Simulation summary

| Formula | Symmetry | System | Theory | Remark | Result |
|---|---|---|---|---|---|
| P2Te3 | C2/m | - | mBEEF | doubtful: it includes the strain energy of another functional's geometry | enthalpy of formation 0.2 eV per atom |
| RhLaP | I4_1md | - | MS-B86bl | - | density of states within about 0.2 eV of the Fermi energy 0.536 states/eV per atom |
| LaBr2Cl | Cmcm | - | SevenNet-l3i5 (machine-learned potential) | doubtful: it relaxed to a cell whose proportions differ from the given one's by over 8% | enthalpy of formation -2.2 eV per atom |
| Al5ScN6 | P3m1 | +3% biaxial strain in the (0001) plane, other dimensions held | r²SCANh | - | calculated minimum direct band gap 4.206 eV |
| Li2NaRbS2 | P4mm | - | PBEsol | - | CBM effective mass 0.34 m_0 |
| LiPtTi4 | P4/mmm | -2.4% biaxial strain in the (110) plane | PBEsol | - | minimum optical phonon frequency ω_min at the Γ point (imaginary modes negative) 112.5 1/cm |
| TiVNi6 | Cmmm | - | PBEsol | - | minimum optical phonon frequency ω_min at the Γ point (imaginary modes negative) 137.6 1/cm |
| Al4PtRu3 | Pmmm | - | PET-OMat-S (machine-learned potential) | - | bulk modulus B_0 194 GPa |
| Tl4Bi | P-3m1 | - | r2SCAN | - | density of states within about 0.2 eV of the Fermi energy 0.469 states/eV per atom |
| BaPdCdGa | R3m | - | optB86b-vdW | - | volume per atom 26 Å3/atom |
| BSi2As | I-42d | +1% biaxial strain in the (100) plane | PBEsol | - | volume per atom 16 Å3/atom |
| Ga4SrBaO8 | P-31m | - | r²SCAN+D3(BJ)-ATM | doubtful | reciprocal of the direction-averaged inverse hole effective mass 3.134 m_0 |